First-principles data

Task: estimate the DFT-r2SCAN result for Pd on Si's site at the perfect screw dislocation in Si [Fd-3m] (Burgers vector 1/2⟨110⟩, line along ⟨110⟩, core structure: glide set, reconstructed with a double period, one defect per 15.4 Å of line).
Answer: Pd nearest-neighbour distance at the dislocation core (q = 0) 2.37 Å, Löwdin charge on Pd at the dislocation core in charge state 0 0.34 e, lowest-energy site to core center distance (q = 0) 2.7 Å and excess Voronoi volume, in the undecorated dislocation core, of the lowest-energy site for defect charge 0 4.8 %